{"compound": "YInN2", "space_group": "R-3m", "method": "r²SCAN+rVV10", "density [g/cm³]": 7.14, "energy above competing phases [meV/atom]": 62, "cohesive energy [eV/atom]": 5.18}
{"compound": "La5Cr5O14", "space_group": "C2/c", "method": "r²SCAN+U", "shear modulus [GPa]": 86, "Young's modulus [GPa]": 221}
{"compound": "Sr3Fe2B4C4AsP", "space_group": "Pcca", "method": "PBEsol+DMFT at 600 K with a fixed double counting", "magnetic ions' share of the states at the poorer edge of the gap by DMFT, taken as 0 if there is no gap or a wide band sets it [%]": 0.00}
{"compound": "Ga3WN5", "space_group": "Pc", "method": "DFT (r2SCAN)", "net moment [μB per atom]": 0.00}
{"compound": "TiCd2", "space_group": "P6/mmm", "method": "DFT (PBEsol)", "logarithmic mean energy of the phonons that couple [meV]": 14.4, "London penetration depth without defects [nm]": 62, "coherence length without defects [nm]": 935, "product of λ and the phonons' mean square energy [meV²]": 112}
{"compound": "Ti3W", "space_group": "P21/m", "method": "PBEsol+DMFT at 600 K with a fixed double counting", "magnetic ions' share of the states at the poorer edge of the gap by DMFT, taken as 0 if there is no gap or a wide band sets it [%]": 0.00}
{"compound": "In2Ge3Sb2", "space_group": "P3", "method": "r²SCAN+rVV10", "volume [Å³ per atom]": 29.1}
{"compound": "Ca3IrO5", "space_group": "P-1", "method": "DFT (r2SCAN)", "remark": "the magnetic order is undecided", "net moment [μB per atom]": 0.11}
{"compound": "AlGeTaO6", "space_group": "P-31c", "method": "r²SCAN+U", "volume [Å³ per atom]": 9.7}
{"compound": "W2Fe6C", "space_group": "Cmmm", "method": "DFT (r2SCAN)", "net moment [μB per atom]": 1.61}
{"compound": "Sr7Al2Cr2Ti4Si2O17", "space_group": "I4/mmm", "method": "DFT (r2SCAN)", "volume [Å³ per atom]": 13.2}
{"compound": "MnCrF7", "space_group": "Cccm", "method": "r²SCAN+U+rVV10", "net moment [μB per atom]": 0.67}
{"compound": "Ga2AlB3", "space_group": "P-1", "system": "no spin", "method": "DFT (r2SCAN)", "volume [Å³ per atom]": 11.9}
{"compound": "Ba3B19O7", "space_group": "Pmn21", "system": "treated as non-magnetic", "method": "DFT (r2SCAN)", "calculated band gap [eV]": 0.19}
{"compound": "Rh3V2O10", "space_group": "P21/c", "method": "DFT (r2SCAN)", "volume [Å³ per atom]": 10.1}
{"compound": "Fe6Zn", "space_group": "R-3m", "method": "DFT (r2SCAN)", "density [g/cm³]": 7.72, "energy above competing phases [meV/atom]": 113, "cohesive energy [eV/atom]": 4.10, "states at Fermi level [per eV per atom]": 0.72}
{"compound": "BaZrSe3 (barium zirconium selenide)", "space_group": "Pnma", "method": "r²SCANh", "volume [Å³ per atom]": 28.4}
{"compound": "V4Pd", "space_group": "I4/m", "system": "(100) surface", "method": "r²SCAN+rVV10", "surface energy [J/m²]": 2.72}
{"compound": "YC", "space_group": "Cmc21", "method": "r²SCAN+rVV10", "energy of formation [eV per atom]": -0.44}
{"compound": "K3Mg3Co5Te4O24", "space_group": "P312", "system": "treated as non-magnetic", "method": "r²SCAN+rVV10", "volume [Å³ per atom]": 14.6}
{"compound": "SrLa2ZnO5", "space_group": "P4/mbm", "method": "DFT (r2SCAN)", "density [g/cm³]": 6.25, "energy above competing phases [meV/atom]": 135, "cohesive energy [eV/atom]": 5.76}
{"compound": "Bi2NiMnO6 (bismuth nickel manganese oxide)", "space_group": "C2/c", "method": "r²SCAN+U", "shear modulus [GPa]": 71, "Young's modulus [GPa]": 182}
{"compound": "Ca2PbTe3", "space_group": "P4/nmm", "method": "r²SCAN+rVV10", "density [g/cm³]": 5.65, "energy above competing phases [meV/atom]": 9, "cohesive energy [eV/atom]": 3.95}
{"compound": "Al2Nb6O11", "space_group": "P-3m1", "system": "no spin", "method": "r²SCAN+U", "energy of formation [eV per atom]": -2.82}
{"compound": "K4FeTe3", "space_group": "C2/m", "method": "DFT (r2SCAN)", "density [g/cm³]": 2.85, "energy above competing phases [meV/atom]": 141, "cohesive energy [eV/atom]": 2.72}
{"compound": "NiFeHfO5", "space_group": "Pbca", "method": "r²SCAN+U", "density [g/cm³]": 7.04, "energy above competing phases [meV/atom]": 81}
{"compound": "Hg2CdSeS2", "space_group": "Cmc21", "system": "(110) surface", "method": "r²SCAN+rVV10", "surface energy [J/m²]": 0.34}
{"compound": "CaSn2P2", "space_group": "P-3m1", "method": "DFT (r2SCAN)", "calculated band gap [eV]": 0.00}
{"compound": "Fe5Co3Ni2", "space_group": "P4/mmm", "method": "DFT (r2SCAN)", "energy of formation [eV per atom]": -0.12}
{"compound": "ScSiCN", "space_group": "P63mc", "system": "(10-10) surface", "method": "DFT (r2SCAN)", "ionization potential [eV]": 4.66}
{"compound": "PbMgO(CO3)", "space_group": "Pnma", "method": "hybrid DFT (HSE06)", "net moment [μB per atom]": 0.00}
{"compound": "Ru3P4", "space_group": "Pmn21", "method": "r²SCAN+rVV10", "net moment [μB per atom]": 0.01}